Computed values

Crystal; System; Functional; Remark; Result
low-cristobalite SiO2(101) (single-silanol coverage: 4.9 nm⁻²); "band of the rock of CH3 bonded to Si (the 3rd highest in wavenumber of 3 such; one mode per cell) at the reacting site after the step Hf-O-H* + SiMe3(NMe2) → Hf-O-SiMe3* + HNMe2 (earlier: HfCl4 binds at O-H and loses Cl as HCl, then H2O replaces the grafted group's Cl with OH, releasing HCl (three times)), supercell cross-section 1.6 nm²"; rev-vdW-DF2; "not checked against measurements; another conformer than in r2SCAN+rVV10; the product may have lower forms"; infrared intensity I_⊥ (per cell, field perpendicular to the surface plane) 0.0 km/mol
O vacancy with added 2 H near the interface of La-doped HfO2/SiO2 on Si(001); interface 2, first SiO2/HfO2 contact, 0.2 Å inside a-HfO2; HISS; "one site in one model; one charge is only metastable; the same calculation in HSE06 missed its lab check"; +2/+1 CTL with respect to the VBM of Si 2.40 eV